Simulation summary

## LiHf2N3 (lithium hafnium nitride) (Cmcm)
r2SCAN + spin-orbit coupling results
SOC-induced valence-band spin splitting: 0.00 meV
valence-band spin-splitting constant: 0.00 eV Å
SOC-induced conduction-band spin splitting: 0.00 meV
CB spin-splitting coefficient α: 0.00 eV Å

## CoFe2Se4 (cobalt iron selenide) (C2/m)
r2SCAN meta-GGA results
rigidity modulus: 16.8 GPa
modulus of elasticity: 42.5 GPa
Poisson's ratio σ: 0.26
ρ: 5.87 g/cm3
bulk modulus: 20.0 GPa
universal elastic anisotropy index: 7.1

## LaFe4Sb12 (lanthanum iron antimonide) (Im-3)
r2SCAN meta-GGA results
La 5d partial density of states at the Fermi level per eV per La atom: 0.25
La 4f partial density of states at the Fermi level per eV per La atom: 0.082
Fe 3d partial density of states at the Fermi level per eV per Fe atom: 0.56
Sb 5s partial density of states at the Fermi level per eV per Sb atom: 0.010
Sb 5p partial density of states at the Fermi level per eV per Sb atom: 0.091

## intermetallic In3Sn2 (Immm)
r2SCAN meta-GGA results
ρ: 7.19 g/cm3